Computed values

Within r2SCAN+U, Mg2FeTaO6 [P21/m] is found to have a conduction-band effective mass at 18° from the a axis of 6.6 m_e, an electron effective mass at 18° from c* of 22 m_e and a m<sub>e</sub>* along b of 42 m_e.
YbCO<sub>3</sub> [Pmmn] was studied in r²SCAN, where its electron effective mass along a equals 2.6 m_e, its c-axis electron effective mass equals 3.0 m_e and its m<sub>e</sub>* along b equals 3.2 m_e.
acetic acid (C<sub>2</sub>H<sub>4</sub>O<sub>2</sub>) [Pna2<sub>1</sub>] was studied in r2SCAN+rVV10, where its c-axis electron effective mass equals 7.3 m_e, its m<sub>e</sub>* along b equals 8.9 m_e and its electron effective mass along a equals 18 m_e.
Within r2SCAN+rVV10, Pb<sub>2</sub>PtBr<sub>8</sub> [C2/m] is found to have a m<sub>e</sub>* along b of 0.57 m_e and a c-axis electron effective mass of 1.8 m_e.
Within r2SCAN+rVV10, K6SI2Cl2 [C2/m] is found to have a conduction-band effective mass at 8° from the a axis of 0.51 m_e, a m<sub>e</sub>* along b of 0.52 m_e and an electron effective mass at 8° from c* of 0.60 m_e.
C<sub>12</sub>H<sub>11</sub>NO<sub>3</sub> [P-1] was studied in r2SCAN+rVV10, where its electron effective mass along a equals 1.9 m_e.
LiCrF4 [P21/c] was studied in r2SCAN+U, where its c-axis electron effective mass equals 1.9 m_e and its m<sub>e</sub>* along b equals 2.2 m_e.
Within r2SCAN+U+rVV10, CaVBr<sub>4</sub> [C2/m] is found to have a m<sub>e</sub>* along b of 1.2 m_e, an electron effective mass in a direction tilted 11 degrees from the c axis of 33 m_e and an effective electron mass at 11° to the a* axis of 43 m_e.
Ag<sub>2</sub>MnSnS<sub>4</sub> [I-4] was studied in r²SCAN, where its electron effective mass in the ab plane equals 0.25 m_e and its c-axis electron effective mass equals 0.27 m_e.
Within r²SCAN, NH<sub>4</sub>NaLi<sub>2</sub>(SO<sub>4</sub>)<sub>2</sub> [C2] is found to have an electron effective mass at 13° from c* of 0.58 m_e, a m<sub>e</sub>* along b of 0.60 m_e and a conduction-band effective mass at 13° from the a axis of 0.65 m_e.
BaSmAuTe<sub>3</sub> [Cmcm] was studied in r2SCAN+rVV10, where its electron effective mass along a equals 0.35 m_e, its c-axis electron effective mass equals 1.1 m_e and its m<sub>e</sub>* along b equals 1.7 m_e.
Na<sub>2</sub>CaNpCl<sub>8</sub> [P2/m] was studied in r2SCAN+rVV10, where its m<sub>e</sub>* along b equals 6.4 m_e and its electron m* at 3° relative to [101] equals 22 m_e.